Q: What does PET-OMat-S (machine-learned potential) give for the Ru5Ni2 (11-20) surface [R-3m, No. 166] (film thickness 5.3 Å)?
A: The surface energy σ is 2.5 J/m2.

Task: estimate the PBEsol result for the Na2PtSe2 (100) surface [Cmc21, No. 36] (film thickness 7.4 Å).
Answer: surface energy σ 0.7 J/m2

Q: What does PBEsol give for the (001) surface of VW [Imma] (8.7 Å film)?
A: The surface energy σ is 3.2 J/m2.

Task: estimate the r2SCAN+SOC result for the (100) surface of YPt3As [I4mm] (10.0 Å film).
Answer: surface energy σ 1.5 J/m2